Q: What does PBEsol give for Ca2GeTe3 (space group Immm)?
A: The bulk modulus is 44 GPa.

Task: estimate the PBEsol result for CuIrSrZn (space group R3m, rhombohedral).
Answer: bulk modulus 72 GPa

Task: estimate the PBEsol result for MgSc4Ag (space group P4/mmm).
Answer: bulk modulus 59 GPa

Q: What does PBEsol give for Ge2Se2SnTe (space group P3m1, trigonal)?
A: The bulk modulus is 46 GPa.

Task: estimate the PBEsol result for Ga2N7Sc5 (space group C2/m, monoclinic).
Answer: bulk modulus 210 GPa

Task: estimate the MACE-MPA-0 (machine-learned potential) result for Mo5WFe2S8 (space group P1).
Answer: bulk modulus 78 GPa

Q: What does PET-OMat-S (machine-learned potential) give for In5La3 (space group Cmcm, orthorhombic)?
A: The bulk modulus is 50 GPa.

Task: estimate the SevenNet-l3i5 (machine-learned potential) result for AgPd2Sr2 (space group P4/mbm, tetragonal).
Answer: bulk modulus 49 GPa

Q: What does PBEsol give for CHf2 (space group P-3m1, trigonal)?
A: The bulk modulus is 142 GPa.

Q: What does MACE-MPA-0 (machine-learned potential) give for AlAs2Ga2N (space group Cm, monoclinic)?
A: The bulk modulus is 67 GPa.

Q: What does PBEsol give for Fr2TaCl6 (space group Fm-3m)?
A: The bulk modulus is 11 GPa.

Q: What does SevenNet-0 (machine-learned potential) give for Ru4Ti3W (space group R-3m, rhombohedral)?
A: The bulk modulus is 230 GPa.

Q: What does HSE06 give for Ta2VN3 (space group R32)?
A: The bulk modulus is 369 GPa.

Q: What does Stillinger-Weber (force field) give for Zn5CdS5Se (space group P2)?
A: The bulk modulus is 81 GPa.

Task: estimate the PBEsol result for AlCCo2Ru (space group P4/mmm, tetragonal).
Answer: bulk modulus 258 GPa

Task: estimate the r2SCAN result for Ba3S2Se2Sr3Te2 (space group P2/m, monoclinic).
Answer: bulk modulus 39 GPa

Task: estimate the SevenNet-0 (machine-learned potential) result for Y2TiInN (space group P4/mmm).
Answer: bulk modulus 101 GPa

Task: estimate the r2SCAN result for CaMg5Zn2 (space group Immm).
Answer: bulk modulus 36 GPa

Task: estimate the HSE06 result for LaCu2Si2 (space group Fmmm).
Answer: bulk modulus 108 GPa

Task: estimate the HSE06 result for Ta4Re2MoIr (space group Pmmm).
Answer: bulk modulus 292 GPa

Task: estimate the HSE06 result for AgTiZr (space group P4/nmm, tetragonal).
Answer: bulk modulus 114 GPa

Q: What does MACE-MPA-0+D3(BJ) (machine-learned potential) give for ordered InSe0.625S0.375 (space group Cm, monoclinic)?
A: The bulk modulus is 32 GPa.

Task: estimate the PBEsol result for Fe5Si (space group P-3m1, trigonal).
Answer: bulk modulus 232 GPa

Task: estimate the rev-vdW-DF2 result for La2GeBr2 (space group C2/m).
Answer: bulk modulus 25 GPa